Calculated properties

- Li<sub>2</sub>PdIn intermetallic (F-43m): r2SCAN, from the optical spectrum free-carrier plasma energy 7.34 eV
- Sc3GeS2 (Immm): r²SCAN calculated bandgap energy 0.00 eV
- Bi3Mo2AsO12 (P1): r²SCAN V/N 14.0 A^3/atom
- KAgCd intermetallic (Imma): r2SCAN with the coupling to phonons electronic specific heat coefficient γ calculated with r2SCAN 2.32 mJ/(mol K²)
- DyAl<sub>2</sub>Ge<sub>2</sub> (dysprosium aluminum germanide) (P-3m1): r²SCAN spectral bandwidth of optical hyperbolicity 0.57 eV, metric chroma (C*) 2, CIE L* 72, red–green coordinate a* 0.00, CIELAB b* -2, minimum principal-axis plasma energy ħω_p,min 1.83 eV
- TmZrN<sub>2</sub> (thulium zirconium nitride) (R-3m): r²SCAN heat of formation -2.07 eV per atom
- La<sub>3</sub>AlO<sub>6</sub> (lanthanum aluminum oxide) (Ia-3), wavelength: 193: HSE06 with independent particles, at long wavelengths HSE06 independent-particle refractive index in the long-wavelength limit 1.93, zero-frequency IPA birefringence from the HSE06 band structure 0.000
- PtTl<sub>2</sub> intermetallic (I4/mcm), (310) slab: r²SCAN γ<sub>surf</sub> 0.44 J/m2
- La3GdO (Pm-3m): r²SCAN maximum local moment m<sub>max</sub> 7.86 Bohr magnetons, saturation magnetization 0.00 T, absolute spin polarisation at the Fermi level 0.00 %, energy of the lowest non-ferromagnetic order relative to the ferromagnetic state -133 meV per magnetic atom
- ordered PbZr<sub>0.5</sub>Ti<sub>0.5</sub>O<sub>3</sub> (R3): DD-r2SCANH with spin-orbit coupling difference between the lowest direct and fundamental band gaps (E<sub>dir</sub> − E<sub>g</sub>) in DD-r2SCANH 0.00 eV
- In<sub>2</sub>TiO<sub>5</sub> (indium titanium oxide) (Pnma): r²SCAN theoretical density 6.23 g/cc, energy above the convex hull of competing phases 0 meV per atom, cohesive energy of the solid 5.36 eV per atom [observed: density 6280 kg/m³, or 6.28 g/cm³]
- Hf<sub>4</sub>GaN<sub>2</sub> (hafnium gallium nitride) (Cmcm): r²SCAN r2SCAN plasma frequency 3.48 eV, r2SCAN resistivity of a square wire of width 8 nm at 300 K 27.2 μΩ-cm, electrical resistivity due to phonon scattering at 77 K, calculated with Ziman's formula and the r2SCAN functional 5.47 μΩ-cm, electron transport lifetime τ<sub>tr</sub> at 300 K (Drude model, r2SCAN) 10.7 fs, phonon-limited temperature coefficient of resistivity α (300 K) 0.393 % per K, maximum-to-minimum directional resistivity ratio from the r²SCAN functional 3.55